First-principles data

clean Si(100)-p(2×2) buckled-dimer surface after addition of 6.8 HCl per nm², recoil ejection of H from the surface, kick along the outward normal to the H atom, which has 1 H-Si bond to the surface and lies 1.87 Å below the highest atom, 1.18 nm² cell at 0 K, one trajectory after a recoil of 3.861 eV; r²SCAN molecular dynamics; perpendicular kinetic energy E_⊥ of H at 50.95 fs: 0.10 eV